Simulation summary

- (111) Cu3Sn surface (Pm-3m, no. 221), 11.0 Å slab: HSE06 hybrid DFT (remark: doubtful) mean density of states in a window of roughly ±0.2 eV centred on E_F 0.263 states/eV per atom
- Ti2NbRu6Al3 (P-3m1, no. 164), neutral aluminum on the titanium site, 36-atom supercell, referenced to the pure elements: r2SCAN+SOC (remark: doubtful: it includes the strain energy of another functional's geometry) formation energy E_f 0.55 eV